Computed values

compound, space group, system, functional, remark, result
Sn₃HfO₈, "P4̄2m, no. 111", at 6 GPa, GGA-PBEsol, -, V/N 10.9 A^3/atom
Nb2O5, Pbam, -, GGA-PBE, -, first-shell Nb bond distance (max.) 2.112 Å
Bi₂As₄Se₆Te₃, -, ultrathin sheet, RPBE, -, ionization energy 5.58 eV
BaPTe₃, "P2₁/c, no. 14", -, MACE-MPA-0 (machine-learned potential), -, bulk modulus 24 GPa
ZrPdNi2Si4, Pm, -, GGA-PBE, doubtful: it includes the strain energy of another functional's geometry, formation enthalpy -0.45 eV atom⁻¹
TiZrSr₂O₆, "P4/mcc, no. 124", -, rigid-ion Morse (force field), -, shear sound speed (polycrystalline) 4.277 km/s; Debye characteristic temperature from elastic data 599.3 K
Ge3Si13, Cm, -1% uniaxial strain along [100], rev-vdW-DF2, -, computed band gap 0.50 eV
SbTaCl₈, "P2, no. 3", -, PET-OMat-S+D3(BJ) (machine-learned potential), without LO-TO splitting, ω_max(Γ) 391 cm-1